Simulation summary

At the LAK on r2SCAN geometries level, CdTe (F-43m) with Sb on 6.25% of the Te sites (9.0×10²⁰ cm⁻³) (periodic array of neutral dopants, at the undoped r2SCAN+rVV10 lattice, no spin-orbit coupling) (remark: not checked against measurements) shows a doping-induced valence band edge shift (aligned at the host cores) of 0.238 eV, a spectral weight retained by the valence band edge of 82 %, a VBM weight on Sb of 19 %, a dopant-induced CB edge shift (host-core reference) of 0.108 eV, a fraction of spectral weight preserved at the conduction band edge of 99 % and a Sb contribution to the conduction band minimum of 3.2 %.
According to DFT-r2SCAN, ZnO (P63mc) with Bi on 1.39% of the Zn sites (5.9×10²⁰ cm⁻³) (periodic array of neutral dopants, at the undoped r2SCAN lattice, no spin-orbit coupling) (remark: not checked against measurements) has a doping-induced valence band edge shift (aligned at the host cores) of -0.007 eV, a spectral weight retained by the valence band edge of 97 %, a VBM weight on Bi of 0.0 %, a dopant-induced CB edge shift (host-core reference) of 0.184 eV, a fraction of spectral weight preserved at the conduction band edge of 84 % and a Bi contribution to the conduction band minimum of 4.0 %.
At the HSE06 on r2SCAN geometries level, the P63mc phase of ZnO incorporating 1.2×10²¹ V atoms per cm³ in place of 2.78% of its Zn atoms (neutral dopants in a periodic supercell, undoped r2SCAN lattice parameters, without SOC) (remark: not checked against measurements) shows a doping-induced valence band edge shift (aligned at the host cores) of -0.039 eV, a spectral weight retained by the valence band edge of 87 %, a VBM weight on V of 0.2 %, a dopant-induced CB edge shift (host-core reference) of -0.114 eV, a fraction of spectral weight preserved at the conduction band edge of 99 % and a V contribution to the conduction band minimum of 0.9 %.
According to DFT-r2SCAN, P-substituted GaAs (F-43m, As-site dopant fraction 6.25%, dopant concentration 1.4×10²¹ cm⁻³) (neutral dopants in a periodic supercell, undoped r2SCAN lattice parameters, without SOC) (remark: not checked against measurements) has a doping-induced valence band edge shift (aligned at the host cores) of -0.026 eV, a spectral weight retained by the valence band edge of 99 %, a VBM weight on P of 3.9 %, a dopant-induced CB edge shift (host-core reference) of -0.004 eV, a fraction of spectral weight preserved at the conduction band edge of 100 % and a P contribution to the conduction band minimum of 3.3 %.
According to TASK on r2SCAN geometries, Sb-substituted InP (F-43m, P-site dopant fraction 6.25%, dopant concentration 1.2×10²¹ cm⁻³) (periodically repeated neutral impurity, at the pure host's r2SCAN+rVV10 lattice constants, SOC not included) (remark: not checked against measurements) has a doping-induced valence band edge shift (aligned at the host cores) of 0.135 eV, a spectral weight retained by the valence band edge of 92 %, a VBM weight on Sb of 13 %, a dopant-induced CB edge shift (host-core reference) of 0.055 eV, a fraction of spectral weight preserved at the conduction band edge of 93 % and a Sb contribution to the conduction band minimum of 1.7 %.
According to LAK on r2SCAN geometries, F-43m InP containing 3.1×10²⁰ cm⁻³ of Sb_P defects (1.56% of P sites) (periodically repeated neutral impurity, at the pure host's r2SCAN+rVV10 lattice constants, SOC not included) (remark: not checked against measurements) has a doping-induced valence band edge shift (aligned at the host cores) of 0.050 eV, a spectral weight retained by the valence band edge of 93 %, a VBM weight on Sb of 6.9 %, a dopant-induced CB edge shift (host-core reference) of 0.015 eV, a fraction of spectral weight preserved at the conduction band edge of 98 % and a Sb contribution to the conduction band minimum of 0.4 %.
At the TASK on r2SCAN geometries level, 4H-SiC (P63mc) doped with 7.6×10²⁰ cm⁻³ Se (1.56% of the C sublattice) (supercell with periodic neutral dopants, hexagonal site, 4 nearest-neighbour Si, lattice vectors of the undoped host (r2SCAN), site symmetry m, scalar-relativistic (no SOC)) (remark: not checked against measurements; another form is close in energy, and other methods may prefer it) shows a doping-induced valence band edge shift (aligned at the host cores) of -0.002 eV, a spectral weight retained by the valence band edge of 95 %, a VBM weight on Se of 3.0 %, a dopant-induced CB edge shift (host-core reference) of -0.022 eV, a fraction of spectral weight preserved at the conduction band edge of 79 % and a Se contribution to the conduction band minimum of 1.5 %.
According to TASK on r2SCAN+rVV10 geometries, 2H-stacked WSe2 (P63/mmc) in which chlorine substitutes for 2.08% of the selenium atoms (impurity density 6.7×10²⁰ cm⁻³) (bulk layered compound, periodic impurities in the neutral charge state, lattice vectors from r2SCAN+rVV10 before doping, SOC off) (remark: not checked against measurements) has a doping-induced valence band edge shift (aligned at the host cores) of -0.028 eV, a spectral weight retained by the valence band edge of 99 %, a VBM weight on Cl of 0.2 %, a spin splitting at the top of the valence band (E_minority − E_majority) of 0.014 eV, a dopant-induced CB edge shift (host-core reference) of -0.055 eV and a fraction of spectral weight preserved at the conduction band edge of 90 %.
At the LAK on r2SCAN geometries level, F-43m GaAs containing 6.9×10²⁰ cm⁻³ of Al_Ga defects (3.12% of Ga sites) (neutral dopants in a periodic supercell, undoped r2SCAN lattice parameters, without SOC) (remark: not checked against measurements) shows a doping-induced valence band edge shift (aligned at the host cores) of -0.015 eV, a spectral weight retained by the valence band edge of 100 %, a VBM weight on Al of 0.4 %, a dopant-induced CB edge shift (host-core reference) of 0.026 eV, a fraction of spectral weight preserved at the conduction band edge of 97 % and an Al contribution to the conduction band minimum of 0.4 %.
According to TASK on r2SCAN geometries, α-Ga2O3 (R-3c) doped with Si on 1.56% of the Ga sites (6.5×10²⁰ cm⁻³) (neutral dopants in a periodic supercell, undoped r2SCAN lattice parameters, without SOC) (remark: not checked against measurements) has a doping-induced valence band edge shift (aligned at the host cores) of -0.008 eV, a spectral weight retained by the valence band edge of 97 %, a VBM weight on Si of 0.0 %, a dopant-induced CB edge shift (host-core reference) of -0.046 eV, a fraction of spectral weight preserved at the conduction band edge of 100 % and a Si contribution to the conduction band minimum of 0.5 %.
According to TASK on r2SCAN+rVV10 geometries, 2H-stacked WS2 (P63/mmc) in which technetium substitutes for 4.17% of the tungsten atoms (impurity density 7.7×10²⁰ cm⁻³) (bulk van der Waals crystal, ordered neutral dopants, lattice fixed at undoped-host r2SCAN+rVV10 values, mm2 (C2v) site, without spin-orbit coupling) (remark: not checked against measurements; another form is close in energy, and other methods may prefer it) has a doping-induced valence band edge shift (aligned at the host cores) of -0.047 eV, a spectral weight retained by the valence band edge of 94 %, a VBM weight on Tc of 5.2 %, a spin splitting at the top of the valence band (E_minority − E_majority) of 0.047 eV, a dopant-induced CB edge shift (host-core reference) of -0.006 eV and a fraction of spectral weight preserved at the conduction band edge of 75 %.
According to LAK on r2SCAN geometries, Sb_Ge-doped rutile-type GeO2 (P42/mnm) at 6.25% Ge-site occupancy (2.2×10^21 cm^-3) (neutral dopants in a periodic supercell, undoped r2SCAN lattice parameters, without SOC) (remark: not checked against measurements) has a doping-induced valence band edge shift (aligned at the host cores) of -0.107 eV, a spectral weight retained by the valence band edge of 98 %, a VBM weight on Sb of 0.0 %, a dopant-induced CB edge shift (host-core reference) of -0.164 eV, a fraction of spectral weight preserved at the conduction band edge of 98 % and a Sb contribution to the conduction band minimum of 8.2 %.
According to LAK on r2SCAN geometries, SiGe (F-43m) with Pb on 1.56% of the Ge sites (3.7×10²⁰ cm⁻³) (ordered alloy, periodic array of neutral dopants, at the undoped r2SCAN lattice, no spin-orbit coupling) (remark: not checked against measurements) has a doping-induced valence band edge shift (aligned at the host cores) of 0.031 eV, a spectral weight retained by the valence band edge of 97 %, a VBM weight on Pb of 2.3 %, a dopant-induced CB edge shift (host-core reference) of 0.000 eV, a fraction of spectral weight preserved at the conduction band edge of 99 % and a Pb contribution to the conduction band minimum of 1.0 %.
According to HSE06 on r2SCAN geometries, rhombohedral InGaZnO4 (R3m) with P substituting for 11.1% of the Ga (1.4×10²¹ dopants per cm³) (Ga and Zn on separate crystal planes, periodically arranged neutral dopants, cell fixed to the undoped r2SCAN one, site point group m, spin-orbit interaction omitted) (remark: not checked against measurements; another form is close in energy, and other methods may prefer it) has a doping-induced valence band edge shift (aligned at the host cores) of -0.116 eV, a spectral weight retained by the valence band edge of 91 %, a VBM weight on P of 0.1 %, a dopant-induced CB edge shift (host-core reference) of -0.420 eV, a fraction of spectral weight preserved at the conduction band edge of 96 % and a P contribution to the conduction band minimum of 2.0 %.
According to HSE06 on r2SCAN geometries, CdTe (F-43m) with P on 3.12% of the Te sites (4.5×10²⁰ cm⁻³) (periodic array of neutral dopants, at the undoped r2SCAN+rVV10 lattice, no spin-orbit coupling) (remark: not checked against measurements) has a doping-induced valence band edge shift (aligned at the host cores) of 0.065 eV, a spectral weight retained by the valence band edge of 97 %, a VBM weight on P of 3.7 %, a dopant-induced CB edge shift (host-core reference) of 0.019 eV, a fraction of spectral weight preserved at the conduction band edge of 100 % and a P contribution to the conduction band minimum of 1.7 %.
According to TASK on r2SCAN geometries, P-4m2 Si3Ge with 1.04% of the Si atoms replaced by P (3.8×10²⁰ cm⁻³) (ordered alloy, periodic neutral doping, site next to 4 Si atoms, host r2SCAN lattice (no dopant-induced strain), site symmetry -42m, without spin-orbit coupling) (remark: not checked against measurements; another form is close in energy, and other methods may prefer it) has a doping-induced valence band edge shift (aligned at the host cores) of -0.028 eV, a spectral weight retained by the valence band edge of 99 %, a VBM weight on P of 0.5 %, a dopant-induced CB edge shift (host-core reference) of -0.039 eV, a fraction of spectral weight preserved at the conduction band edge of 100 % and a P contribution to the conduction band minimum of 0.7 %.
At the DFT-r2SCAN level, F-43m SiGe containing 3.7×10²⁰ cm⁻³ of Be_Ge defects (1.56% of Ge sites) (ordered-alloy model without spin-orbit coupling, periodic arrangement of neutral dopant atoms, undoped bulk r2SCAN cell dimensions) (remark: not checked against measurements) shows a doping-induced valence band edge shift (aligned at the host cores) of 0.109 eV, a spectral weight retained by the valence band edge of 94 %, a VBM weight on Be of 2.5 %, a dopant-induced CB edge shift (host-core reference) of 0.044 eV, a fraction of spectral weight preserved at the conduction band edge of 99 % and a Be contribution to the conduction band minimum of 0.1 %.
According to LAK on r2SCAN geometries, wurtzite CdSe (P63mc) with Al on 1.39% of the Cd sites (2.4×10²⁰ cm⁻³) (periodic array of neutral dopants, at the undoped r2SCAN+rVV10 lattice, no spin-orbit coupling) (remark: not checked against measurements) has a doping-induced valence band edge shift (aligned at the host cores) of -0.026 eV, a spectral weight retained by the valence band edge of 97 %, a VBM weight on Al of 0.0 %, a dopant-induced CB edge shift (host-core reference) of -0.033 eV, a fraction of spectral weight preserved at the conduction band edge of 99 % and an Al contribution to the conduction band minimum of 0.7 %.
According to DFT-r2SCAN, F-43m CdTe containing 4.5×10²⁰ cm⁻³ of Na_Cd defects (3.12% of Cd sites) (periodically repeated neutral impurity, at the pure host's r2SCAN+rVV10 lattice constants, SOC not included) (remark: not checked against measurements) has a doping-induced valence band edge shift (aligned at the host cores) of 0.042 eV, a spectral weight retained by the valence band edge of 97 %, a VBM weight on Na of 0.1 %, a dopant-induced CB edge shift (host-core reference) of 0.094 eV, a fraction of spectral weight preserved at the conduction band edge of 96 % and a Na contribution to the conduction band minimum of 0.1 %.
According to TASK on r2SCAN geometries, Ge-substituted BAs (F-43m, B-site dopant fraction 3.12%, dopant concentration 1.1×10²¹ cm⁻³) (neutral dopants in a periodic supercell, undoped r2SCAN lattice parameters, without SOC) (remark: not checked against measurements) has a doping-induced valence band edge shift (aligned at the host cores) of -0.033 eV, a spectral weight retained by the valence band edge of 99 %, a VBM weight on Ge of 1.9 %, a dopant-induced CB edge shift (host-core reference) of -0.125 eV, a fraction of spectral weight preserved at the conduction band edge of 97 % and a Ge contribution to the conduction band minimum of 5.2 %.
At the TASK on r2SCAN geometries level, wurtzite CdS (P6₃mc) containing 1.2×10²¹ cm⁻³ of Br on the S site (6.25% substitution) (periodically repeated neutral impurity, at the pure host's r2SCAN+rVV10 lattice constants, SOC not included) (remark: not checked against measurements) shows a doping-induced valence band edge shift (aligned at the host cores) of -0.033 eV, a spectral weight retained by the valence band edge of 87 %, a VBM weight on Br of 0.4 %, a dopant-induced CB edge shift (host-core reference) of -0.173 eV, a fraction of spectral weight preserved at the conduction band edge of 98 % and a Br contribution to the conduction band minimum of 1.6 %.
According to LAK on r2SCAN+rVV10 geometries, HfS2 (P-3m1) with 5.56% of the S sites occupied by N (1.7×10²¹ cm⁻³) (bulk layered compound, periodic impurities in the neutral charge state, lattice vectors from r2SCAN+rVV10 before doping, SOC off) (remark: not checked against measurements) has a doping-induced valence band edge shift (aligned at the host cores) of -0.029 eV, a spectral weight retained by the valence band edge of 93 %, a VBM weight on N of 0.5 %, a dopant-induced CB edge shift (host-core reference) of 0.232 eV, a fraction of spectral weight preserved at the conduction band edge of 85 % and a N contribution to the conduction band minimum of 0.7 %.
At the TASK on r2SCAN geometries level, crystalline Si3Ge (P-4m2) with 1.9×10²⁰ cm⁻³ of In impurities at 0.521% Si-site occupancy (ordered-alloy crystal, periodically repeated neutral dopant, C2v site next to 2 Si and 2 Ge, fixed undoped r2SCAN cell, no spin–orbit coupling) (remark: not checked against measurements; another form is close in energy, and other methods may prefer it) shows a doping-induced valence band edge shift (aligned at the host cores) of 0.077 eV, a spectral weight retained by the valence band edge of 84 %, a VBM weight on In of 3.3 %, a dopant-induced CB edge shift (host-core reference) of 0.013 eV, a fraction of spectral weight preserved at the conduction band edge of 99 % and an In contribution to the conduction band minimum of 0.3 %.